Crystal	Symmetry	System	Theory	Result
2H-SnS2	P-3m1	-	r²SCAN+D3(BJ)	mean electron effective mass 0.46 m_e
Fe$_2$Al	#164	-	hybrid DFT (HSE06)	net magnetic moment 1.7 μB/atom
La$_3$Au$_3$Zn$_8$	#2	neutral Zn$_{La}$ (17-fold site), 28-atom cell	r²SCAN+SOC	density of states within about 0.4 eV of the Fermi level 0.449 states/eV per atom
Cs$_2$PtF$_6$	#164	-	DFT (LDA)	calculated band gap 2.6 eV